Simulation summary

Crystal  Functional  Nearest-neighbor Si–Ta distance [Å]
one silicon atom incorporated substitutionally on the tantalum sublattice 0.6 Å beneath the epsilon-TaN(10-11) surface terminated by nitrogen  rev-vdW-DF2  2.68